- FeKO₆Pb₂ (space group R3, No. 146): optPBE-vdW (remark: not the ground state) E_f -1.28 eV/atom